First-principles data

AsNiP (No. 198); r2SCAN meta-GGA; L*: 82; a*: -1; b* value: 0.00; C* value in CIELAB color space: 1
CaCdSn (P-62m); r2SCAN meta-GGA; L*: 82; a*: 1; b* value: 3; C* value in CIELAB color space: 3
C₂TeY₂ (No. 15); r2SCAN meta-GGA; L*: 62; a*: 7; b* value: 4; C* value in CIELAB color space: 8
GaLa₂Sn₂ (No. 12); r2SCAN meta-GGA; L*: 76; a*: 1; b* value: 0.00; C* value in CIELAB color space: 2
In₃Pd₄Zr₂ (No. 164); r2SCAN meta-GGA; L*: 73; a*: 0.00; b* value: 0.00; C* value in CIELAB color space: 0.00
AuSnY (No. 186); r2SCAN meta-GGA; L*: 80; a*: -2; b* value: 1; C* value in CIELAB color space: 2
Mg3TiRh4 (R-3m); r2SCAN meta-GGA; L*: 78; a*: 1; b* value: 0.00; C* value in CIELAB color space: 1
Y3Pd2Ag (Cmmm); r2SCAN meta-GGA; L*: 75; a*: 1; b* value: 20; C* value in CIELAB color space: 20
Ga₂MoRu₃ (No. 123); r2SCAN meta-GGA; L*: 79; a*: -2; b* value: 0.00; C* value in CIELAB color space: 2
Ga₆YZr₂ (No. 191); r2SCAN meta-GGA; L*: 76; a*: 1; b* value: 4; C* value in CIELAB color space: 4
AlCuMg₁₄ (No. 187); r2SCAN meta-GGA; L*: 96; a*: 0.00; b* value: 0.00; C* value in CIELAB color space: 0.00
CuIrMg₂ (No. 225); r2SCAN meta-GGA; L*: 85; a*: 0.00; b* value: 9; C* value in CIELAB color space: 9
Hf₄PS₅ (No. 12); r2SCAN meta-GGA; L*: 66; a*: 1; b* value: 5; C* value in CIELAB color space: 5
Fe₄HfP₁₂ (No. 204); r2SCAN meta-GGA; L*: 73; a*: 1; b* value: -1; C* value in CIELAB color space: 1
Cu₅Pd₅Sr₂ (No. 47); r2SCAN meta-GGA; L*: 81; a*: 0.00; b* value: 1; C* value in CIELAB color space: 1
Be₂PdZr₂ (No. 127); r2SCAN meta-GGA; L*: 80; a*: 0.00; b* value: 8; C* value in CIELAB color space: 8
CuSr₄ (No. 221); r2SCAN meta-GGA; L*: 87; a*: -7; b* value: 18; C* value in CIELAB color space: 19
AgPd₂Sr₂ (No. 15); r2SCAN meta-GGA; L*: 74; a*: 3; b* value: 4; C* value in CIELAB color space: 5
RhTiZr (No. 129); r2SCAN meta-GGA; L*: 82; a*: 1; b* value: 9; C* value in CIELAB color space: 9
Cu₉Ga₂Y (No. 141); r2SCAN meta-GGA; L*: 83; a*: 4; b* value: 7; C* value in CIELAB color space: 8
Ga₂NbNi₃ (No. 123); r2SCAN meta-GGA; L*: 72; a*: -2; b* value: -3; C* value in CIELAB color space: 4
NpRh3 (Pm-3m); r2SCAN meta-GGA; L*: 80; a*: 2; b* value: 13; C* value in CIELAB color space: 13
MoPtTa₆ (No. 139); r2SCAN meta-GGA; L*: 81; a*: 1; b* value: 3; C* value in CIELAB color space: 3
CuPdRh (No. 129); r2SCAN meta-GGA; L*: 87; a*: 0.00; b* value: 2; C* value in CIELAB color space: 3